DFT results

crystal; symmetry; case; functional; result
AgSnSb2Te4; P2/m; -; r2SCAN+rVV10; "unscreened intraband plasma energy 5.36 eV; lowest bare plasma energy over all polarisations 5.06 eV; lowest plasmon frequency 15.49 eV; plasmonic FOM (−Re ε/Im ε) at 633 nm 0.48; absorptance averaged over the solar spectrum in the opaque limit 27 %; daylight transmittance of a 10 nm film 11 %"
NbHTe2; R3m; -; r2SCAN+rVV10 shifted to the HSE06 gap; "long-wavelength refractive index 3.61; ε_inf 13.0; refractive index at 589 nm 4.76; long-wavelength birefringence 0.359; birefringence Δn at 589 nm 1.044; threshold energy for direct absorption of 1 per micrometer 2.06 eV"
HfZr3Sb4; P3m1; -; r2SCAN meta-GGA; average imaginary part of the interband relative permittivity (800–2500 nm) 35
Sr2EuSe3; P-3m1; Mössbauer hyperfine parameters of 151Eu; r2SCAN+rVV10; "Eu Mössbauer isomer shift with respect to EuF3 -11.8 mm/s; eQV_zz(Eu) 1.00 mm/s; Vzz at the Eu nucleus 0.79 ×10²¹ V/m²; Eu-site field-gradient asymmetry parameter 0.00"